chalcopyrite cadmium germanium diarsenide; Meep, on r2SCAN+rVV10 with the gap of HSE06; ER of the wire-grid polarizer (WGP) at 365 nm 27.5 dB; TM transmittance of the wire-grid polarizer at 365 nm 66 %
InGaAl2Bi3As (space group Cm); Meep, on r2SCAN; ER of the wire-grid polarizer (WGP) at 365 nm 56.8 dB; TM transmittance of the wire-grid polarizer at 365 nm 59 %
Ba9Pb16Zr6Ti2O25Se2S14 (space group Fmm2); Meep, on r2SCAN with the gap of HSE06; ER of the wire-grid polarizer (WGP) at 365 nm 42.9 dB; TM transmittance of the wire-grid polarizer at 365 nm 62 %
Sr3Mg2CdZn3Sb6 (space group P2/m); Meep, on r2SCAN with the gap of HSE06; ER of the wire-grid polarizer (WGP) at 365 nm 54.9 dB; TM transmittance of the wire-grid polarizer at 365 nm 59 %